Calculated properties

At the RPBE-D3(0) on r2SCAN+rVV10 geometries level, one Ne atom on free-standing monolayer 1H-MoSe2 with one Se vacancy in the upper face (at the transition state for passing through) (remark: bonds of the sheet break open; new bonds form within the sheet) shows a largest antiparallel local magnetic moment (magnitude, within the PAW sphere) of 0.29 μ_B and a maximum local moment magnitude, PAW-sphere integrated of 0.29 μ_B.
At the rev-vdW-DF2 level, an ordered monolayer of the silanetriol C18H40O3Si (O-H* + R-Si(OH)3 → O-Si(OH)2R* + H2O, R = octadecyl) on hydroxylated rutile SnO2(110), with 4.7 terminal OH and 4.7 bridging OH per nm² (Γ = 3.11 molecules nm⁻², 2/cell) (remark: this kind of calculation missed its lab check; sensitive to the slab's thickness; such changes were mostly too negative; the silanes aren't cross-linked) shows a coating-induced vacuum level shift without band bending of 0.34 eV.
According to PBEsol + Landauer transport, Mn at the Σ3 CSL twist boundary on the (110) plane of bcc Mo (substituted for Mo, areal solute concentration 2.37 atoms/nm²) (remark: the same calculation in r2SCAN missed its lab check on pure metals' clean boundaries; the functionals differ widely on the added resistance; what a magnetic solute adds depends strongly on the functional; the functionals differ on the solute's moment; may not be converged) has an additional specific resistance due to the solute of 0.085 fΩ m², a resistance–area product (RA) of 0.826 fΩ m², an electron reflection coefficient R (mean) of 49.7 % and a Landauer–Büttiker conductance per unit area of 0.6021 ×10¹⁵ S/m².
At the optB88-vdW//rev-vdW-DF2 level, Al–F bond cleavage (Al(CH$_3$CH(CH$_2$)CH$_3$)3F* → Al(CH$_3$CH(CH$_2$)CH$_3$)3* + F*) on the Al/Ru termination of RuAl(110) (remark: this method puts whole depositions too far uphill) shows a reaction energy relative to isolated adsorbed species, without coadsorbate interactions of -0.04 eV.